Q: What does rev-vdW-DF2 give for the band of the symmetric C-H stretch of CH2 bonded to C and Zn (one mode per cell) at the reacting site after the step O-H* + ZnEt2 → O-ZnEt* + C2H6 on a-InGaZnO4 (6.9 OH/nm²) (1.2 nm² cell) (remark: one small patch, and a learned potential made the glass; the product may have lower forms)?
A: The d_avg of the bonds involved in the stretching mode is 1.103 Å.

Q: What does PBEsol on r²SCAN geometries give for the recoil ejection of Ru from the surface of Ru(0001), with a quarter layer of O in hcp hollows (2×2) (kick along the outward normal to the Ru atom, which has 10 Ru-Ru and 1 Ru-O bonds to the surface and lies 1.14 Å below the highest atom, 1.01 nm² cell at 0 K) (remark: the same calculation in r2SCAN missed its lab check on differences between elements' cohesive energies)?
A: The rigid dissociation energy for loss of neutral Ru (no atoms relaxed) is 10.26 eV.

Q: What does PBEsol give for a cluster of 6 Zn atoms on a single layer of 1T-PtSe2 (unreacted with the surface) (remark: the same calculation in r2SCAN+rVV10 missed its lab check; a larger cell may hold a lower, longer shape; the flat form isn't level)?
A: The ΔE(upright or heaped − flat-lying) is 0.29 eV.

Q: What does PBEsol give for t-ZrO2:K (P42/nmc) with 6.25% K on the cation sublattice and 4.69% charge-compensating V_O on the O sublattice (stress-free, one quasi-random Zr30K2O61 cell) (remark: not checked against measurements; the tetragonal cell is distorted, and is tetragonal only on average; nearer to cubic than to tetragonal)?
A: The smallest of the three pseudocubic lattice parameters is 5.119 Å, the intermediate edge length of the pseudocubic cell is 5.119 Å and the longest edge of the pseudocubic cell is 5.148 Å.

Q: What does ωB97X-D3(BJ) give for the product-side complex of the gas-phase silylation Sn(N(CH3)2)4 + SiH4 = Sn(N(CH3)2)3(SiH3) + HN(CH3)2 (singlet)?
A: The Sn–N separation for the bond that undergoes scission in the reaction is 3.14 Å, the MBO(Sn–N) for the bond broken during the reaction is 0.06, the H–Si separation for the bond that undergoes scission in the reaction is 3.49 Å, the MBO(H–Si) for the bond broken during the reaction is 0.00, the Sn–Si distance (bond formed in the reaction) is 2.52 Å and the Mayer bond order of the new Sn–Si bond made by the reaction is 0.93.

Q: What does LDA on rescaled PBEsol geometries give for the step running along [0-11] that results from misorientation towards (100) on the (211) surface of W in Im-3m (unreconstructed, one layer high, from the vicinal (311) surface with terraces 7.3 Å wide) (remark: such dipoles came out smaller than the few measured ones)?
A: The electric dipole moment of one repeat length of step (positive for work function change ΔΦ < 0) is 0.195 D.

Q: What does r²SCAN on HSE06 geometries give for substitutional Cr on the Al site in α-Al2O3 (charge -2, spin 5/2, about C3 symmetry, nucleus: Al with 6 O at 1.78 to 2.00 Å, 3.85 Å from the atom with the most spin, mean of 3 alike)?
A: The ²⁷Al CQ is -5.83 MHz and the spin density integrated over the atom's Voronoi cell is 0.002 electrons.

Task: estimate the r2SCAN result for Cu diffusion along the coincidence interface of Ru(0001) with Ta-terminated WC-type TaN(0001) (matched at 16:13 surface cells, rotated by 13.9°, TaN strained by 2.2% and 2.2%) (remark: this method missed its lab check; an idealized interface; metastable, as the host can rebuild around the defect).
Answer: energy of the Cu–vacancy complex on Ru sites above the most stable Cu configuration there 1.48 eV

Q: What does LDA give for HfO2:(Y,Nb) in the polar Pca2₁ phase, on 6.25% and 6.25% of cation sites respectively ((001) film at 0% biaxial strain, one quasi-random Hf28Y2Nb2O64 cell, uniform polarization reversal through the tetragonal structure) (remark: the same calculation in r2SCAN+rVV10 missed its lab check; real films switch at far lower fields)?
A: The forward intrinsic coercive field (maximum-slope estimate from the switching path) is 14.9 MV/cm and the homogeneous-switching coercive field from the path's steepest slope, backward is 15.9 MV/cm.

Task: estimate the r²SCAN+rVV10 result for the reaction N2H4(g) → N2H3* + H* (dissociative adsorption; N2H3 goes to the In rest atom and H to the In adatom) at an adatom and the nearest rest atom (bare In and bare In) on clean InN(0001)-(2×2) with In adatoms (1.30 nm² cell) (remark: its electronic state is in doubt).
Answer: ΔE_ZPE of the TS with respect to the separated reactants -0.15 eV and zero-point vibrational contribution to the energy of reaction, with the separated reactants as the zero of energy and the product as the final state -0.11 eV

Q: What does rev-vdW-DF2 give for CHCHCHCHCCHCH adsorbed on Rh(100)?
A: The minimum adsorbate–surface C–Rh distance is 2.00 Å and the maximum C–C bond distance in the adsorbate is 1.46 Å.

Q: What does harmonic transition-state theory on r²SCAN+rVV10//rev-vdW-DF2 give for CH3C(CH)O(a) → CH3CO(a) + CH(a) on the platinum (111) surface (remark: the same calculation in rev-vdW-DF2 missed its lab check on barriers)?
A: The log₁₀ of the forward rate constant kf (s⁻¹) at 200 °C is 5.2, the log₁₀ of the forward rate constant kf (s⁻¹) at 300 °C is 6.5, the log₁₀ of the forward rate constant kf (s⁻¹) at 400 °C is 7.4 and the log10 of the reverse rate coefficient in s⁻¹ per surface site at 300 °C, for unit coverages of the reacting species is -0.6.

Q: What does ωB97M-V/SMD//B3LYP-D4 give for SiGe etching by aqueous OH⁻ plus N(CH3)4⁺ (cluster SiH(OH)2-GeH3, Si-Ge bond broken) (3 further explicit waters, etchant at 1 mol/L, its parts already together, associative path) (remark: this method missed its lab check; in ωB97M-V/SMD it lies below a neighboring minimum, so is no barrier from that side)?
A: The Gibbs energy at 25 °C of the second transition state, where the silicon–germanium bond breaks, referenced to infinitely separated reactants is -8.2 kJ/mol.

Task: estimate the ωB97M-V//r²SCAN+rVV10 result for the reaction SiH4(g) + H* → SiH3* + H2(g) (exchange with a surface group; the molecule's Si atom gives one of its own H atoms to the leaving group, and takes the surface's) at a surface Si atom on H-covered 3C-SiC(001)-2×1 (1.52 nm² cell) (remark: not checked against measurements).
Answer: transition-state energy relative to the adsorbed state 2.50 eV, ETS − E(separated reactants) 2.28 eV, backward barrier from the adsorbed products 2.14 eV and ΔE‡_overall, largest rise from any state to a subsequent one, desorption step included 2.50 eV

Q: What does HSE06 (partly with r²SCAN force constants) + T-matrix and Boltzmann transport give for S on Ge's site in diamond-cubic Ge in Fd-3m (charge +2, no free-carrier scattering) (remark: the same calculation in r2SCAN missed its lab check on dopants that give free carriers; from a small supercell, whose images affect the defect strongly)?
A: The defect density required to reduce the lattice thermal conductivity by 10% at 300 K is 3.1e+19 per cm³ and the defect density required to reduce the lattice thermal conductivity by 50% at 300 K is 4.5e+20 per cm³.

Task: estimate the PBEsol ΔSCF on r²SCAN+rVV10 geometries result for a surface F atom (bonded to Al; 0.1 Å below the adsorbate-free surface's top heavy atom; F-Al 1.68 Å) beside intact adsorbed HCl on AlN(0001) surface with three F atoms per four surface Al atoms (coverage 1.00 per nm²) (remark: its lab check passed, but had no case like this; the slab has an unscreened polarization field; the slab's own field lowers the top's lines by roughly 0.55 eV against the substrate's; at best metastable, as a reacted form is lower; a bond of the surface opens).
Answer: F 1s binding energy (referenced to the vacuum level of the adsorbate-free surface, calibrated to one measured line) 690.79 eV